Task: estimate the HSE12s result for PdNi$_{2}$InSb (No. 156).
Answer: density of states N(E) averaged over approximately E$_{F}$ ± 0.2 eV 0.400 states/eV per atom

Q: What does r2SCAN meta-GGA give for La$_{2}$SbSe (No. 166)?
A: The density of states N(E) averaged over approximately E$_{F}$ ± 0.2 eV is 0.430 states/eV per atom and the mean Fermi velocity ⟨v$_{F}$⟩ is 5.724 10⁵ m/s.

Q: What does optB88-vdW give for the (100) Zr$_{2}$FeSi$_{2}$ surface (No. 127) (9.2 Å film)?
A: The density of states N(E) averaged over approximately E$_{F}$ ± 0.2 eV is 0.721 states/eV per atom.

Task: estimate the r2SCAN meta-GGA result for the (100) YNiZn$_{3}$ surface (No. 11) (12.1 Å film).
Answer: density of states N(E) averaged over approximately E$_{F}$ ± 0.2 eV 0.580 states/eV per atom

Task: estimate the DFT (PBEsol) result for VWPd$_{4}$ (No. 123).
Answer: density of states N(E) averaged over approximately E$_{F}$ ± 0.2 eV 0.852 states/eV per atom

Task: estimate the r2SCAN meta-GGA result for the (001) Ir$_{2}$NiO$_{6}$ surface (No. 136) (4.6 Å film) (remark: doubtful).
Answer: density of states N(E) averaged over approximately E$_{F}$ ± 0.2 eV 0.569 states/eV per atom, electron spin polarization in an energy window around E$_{F}$ 99.98 % and maximum spin magnetic moment on a single atom 1.242 Bohr magnetons

Task: estimate the v2-sregTM result for a (101) film of Sc2Sb (about 7 Å thick, with Cu for the outermost Sc).
Answer: density of states N(E) averaged over approximately E$_{F}$ ± 0.2 eV 0.384 states/eV per atom

Q: What does mBEEF give for VHfTaC$_{3}$ (No. 107)?
A: The density of states N(E) averaged over approximately E$_{F}$ ± 0.2 eV is 0.476 states/eV per atom.

Task: estimate the DFT-LDA result for a (111) slab of VRu$_{3}$ (about 9 Å thick, with Ni for the outermost Ru).
Answer: density of states N(E) averaged over approximately E$_{F}$ ± 0.2 eV 1.181 states/eV per atom

Task: estimate the vdW-DF-cx result for the (110) LaPt surface (No. 225) (4.2 Å film).
Answer: density of states N(E) averaged over approximately E$_{F}$ ± 0.2 eV 0.929 states/eV per atom

Task: estimate the r2SCAN meta-GGA result for the (0001) Ta$_{2}$NbCo$_{9}$ surface (No. 166) (12.3 Å film).
Answer: density of states N(E) averaged over approximately E$_{F}$ ± 0.2 eV 0.407 states/eV per atom, electron spin polarization in an energy window around E$_{F}$ -44.69 % and maximum spin magnetic moment on a single atom 1.404 Bohr magnetons

Task: estimate the HSEsol+SOC result for the (100) LaIr$_{2}$In$_{2}$ surface (No. 139) (6.4 Å film).
Answer: density of states N(E) averaged over approximately E$_{F}$ ± 0.2 eV 0.602 states/eV per atom

Task: estimate the r2SCAN+SOC result for the (110) Sc$_{2}$ZrPd surface (No. 123) (7.0 Å film).
Answer: density of states N(E) averaged over approximately E$_{F}$ ± 0.2 eV 1.193 states/eV per atom

Q: What does DFT (PBEsol) give for the (10$\bar{1}$0) Mg$_{6}$RhBi$_{2}$ surface (No. 189) (14.0 Å film)?
A: The density of states N(E) averaged over approximately E$_{F}$ ± 0.2 eV is 0.249 states/eV per atom.

Q: What does r2SCAN+rVV10 give for the (010) PtNiCu$_{3}$ surface (No. 44) (5.3 Å film)?
A: The density of states N(E) averaged over approximately E$_{F}$ ± 0.2 eV is 0.684 states/eV per atom, the electron spin polarization in an energy window around E$_{F}$ is -26.85 % and the maximum spin magnetic moment on a single atom is 0.831 Bohr magnetons.

Q: What does vdW-DF-C09 give for the (101) Mg$_{4}$AlSn surface (No. 123) (3.9 Å film)?
A: The density of states N(E) averaged over approximately E$_{F}$ ± 0.2 eV is 0.548 states/eV per atom.